DFT results

Formula  Space group  Theory  Sommerfeld coefficient γ [mJ/(mol K²)]
Au₂Ag  No. 139  PBEsol with the coupling to phonons  2.26
BaPdSi  P213  PBEsol with the coupling to phonons  1.91
SrPtSb  P-6m2  PBEsol with the coupling to phonons  5.22
Re₂Y  No. 227  PBEsol with the coupling to phonons  11.35
HgMg₂Ra₃  No. 123  PBEsol with the coupling to phonons  12.63
Cd₂Pd₂Sr  No. 139  PBEsol with the coupling to phonons  5.09
anti-CdI2-type tantalum hemicarbide  -  PBEsol with the coupling to phonons  1.79
rock-salt YBi  Fm-3m  PBEsol with the coupling to phonons  0.81
Pd₅NiLa₂  No. 123  PBEsol with the coupling to phonons  5.76
HfZrN2  R-3m  PBEsol with the coupling to phonons  4.94
PtBaGe₃  No. 107  PBEsol with the coupling to phonons  4.76
RhCaSi₂  No. 63  PBEsol with the coupling to phonons  7.24
L12 TiIr3  Pm-3m  PBEsol with the coupling to phonons  9.78
Zn₂Sr  No. 74  PBEsol with the coupling to phonons  5.69
HgTh  No. 123  PBEsol with the coupling to phonons  5.79
Pd₂YKP₂  No. 194  PBEsol with the coupling to phonons  13.28
Ta₂LiSe₄  No. 164  PBEsol with the coupling to phonons  12.24
NbTi₃CN₃  No. 160  PBEsol with the coupling to phonons  11.07
ThRhGe3  I4mm  PBEsol with the coupling to phonons  4.90
TlAs  No. 166  PBEsol with the coupling to phonons  3.95
InLi₃  No. 225  PBEsol with the coupling to phonons  5.68
CsCl-type MgSc  -  PBEsol with the coupling to phonons  8.54
NaLi2  Fd-3m  PBEsol with the coupling to phonons  4.23